First-principles data

Formula, Case, Method, Remark, Result
"Na and In co-doped wurtzite ZnO (8.33% and 8.33% of cation sites, respectively)", "fully relaxed, single Zn40Na4In4O48 SQS", r²SCAN, the same calculation in r2SCAN+rVV10 missed its lab check, ion-clamped dielectric constant perpendicular to c 4.43; high-frequency dielectric constant parallel to the c axis 4.48
SF6 adsorbed on bare W(110), "coverage 0.88 per nm², intact", rev-vdW-DF2, "the same calculation in r2SCAN+rVV10 missed its lab check; at best metastable, as a reacted form is lower in r2SCAN+rVV10", adsorption energy E_ads (negative = exothermic) -0.20 eV
α-cristobalite SiO2(101) with 4.9 single silanols per nm², "etch step (*O)3SiH + H2O(g) → (*O)3Si(OH) + H2(g) (H2O replacing H), 1.63 nm² cell", HSE06-D3(BJ)//r2SCAN+rVV10, not checked against measurements, reactant adsorption energy (negative if bound) -0.72 eV; ΔE (separated reactants → separated products) -1.01 eV; reaction energy before product desorption (relative to isolated reactants) -1.10 eV; E_des of the gaseous product 0.08 eV
O vacancy with added 2 H near the interface of orthorhombic Hf0.5Zr0.5O2(100) on amorphous SiO2, "at a depth of 0.3 Å in orthorhombic Hf0.5Zr0.5O2, measured from interface 1", TASK, one site in one model; shallow levels aren't counted; the passivant doesn't stay bonded at the defect, lowest-energy charge state with the Fermi level at the valence-band maximum of orthorhombic Hf0.5Zr0.5O2 4 e; q_stable at EF = E_CBM of orthorhombic Hf0.5Zr0.5O2 -2 e